Calculated properties

PBEsol run on Hf3TiC2N2 (P4mm), neutral C-on-N antisite (next to 5 Hf and 1 Ti), 32-atom cell finished: density of states within about 0.4 eV of the Fermi level = 0.232 states/eV per atom
PBEsol run on half-Heusler LiInSn (#216), Pb-for-In substitution, on 1 of 8 sublattice sites finished: density of states within about 0.4 eV of the Fermi level = 0.212 states/eV per atom
PBEsol run on Ti2AlN (P63/mmc), O substituting for N, 1 in 8 finished: density of states within about 0.4 eV of the Fermi level = 0.442 states/eV per atom
PBEsol run on WIrO6 (#123), neutral O-site vacancy (next to 2 Ir), periodic cell with 32 atoms finished: density of states within about 0.4 eV of the Fermi level = 0.475 states/eV per atom
r2SCAN+D3(BJ)-ATM run on AgCd2AlTe4 (Pmm2), Br substituting for Te (next to 1 Ag, 1 Al and 2 Cd), 1 in 16 finished: density of states within about 0.4 eV of the Fermi level = 0.086 states/eV per atom
LDA run on TiP-type ZrAs (#194), P-for-As substitution (site 1 of 2), x_P = 25% finished: density of states within about 0.4 eV of the Fermi level = 0.329 states/eV per atom
r²SCAN run on Nb2CAs MAX phase (#194) finished: density of states within about 0.4 eV of the Fermi level = 0.335 states/eV per atom
r²SCAN run on ZrTiSi2 (Pmc21), Nb substituting for Zr (site 2 of 2), 25% Nb finished: density of states within about 0.4 eV of the Fermi level = 0.367 states/eV per atom
PBEsol run on Ru2FeSn (Fm-3m), neutral Sn vacancy, 32-atom cell finished: density of states within about 0.4 eV of the Fermi level = 0.893 states/eV per atom, spin polarisation near the Fermi level = 32.87 %, net spin moment of the cell = 29.16 μB, largest spin moment on one atom = 3.008 μB
PBE run on CoPt2NiSi4 (#6), Ag-for-Pt substitution (next to 2 Co, 2 Pt and 6 Si), +0.5% biaxial strain in the (001) plane (indexed on the ordered cell), 12.5% Ag doping finished: density of states within about 0.4 eV of the Fermi level = 0.289 states/eV per atom
r²SCAN run on SrAlSi (#187) finished: density of states within about 0.4 eV of the Fermi level = 0.366 states/eV per atom
PBE run on Li2GaPTe (#123), Se-for-P substitution, on 1 of 5 sublattice sites finished: density of states within about 0.4 eV of the Fermi level = 0.235 states/eV per atom